MgNbPtCu (F-43m) | r2SCAN meta-GGA | permittivity at 633 nm (ε1): -6.1 | permittivity at 633 nm (ε2): 24
Ca<sub>3</sub>Pd<sub>3</sub>Ga<sub>8</sub> (Immm, orthorhombic) | r2SCAN meta-GGA | permittivity at 633 nm (ε1): -3.1 | permittivity at 633 nm (ε2): 24
RhIrCu (P4/nmm, tetragonal) | r2SCAN meta-GGA | permittivity at 633 nm (ε1): -25 | permittivity at 633 nm (ε2): 32
Ti3Mn2Ga (P4/mmm) | r2SCAN meta-GGA | permittivity at 633 nm (ε1): 23 | permittivity at 633 nm (ε2): 32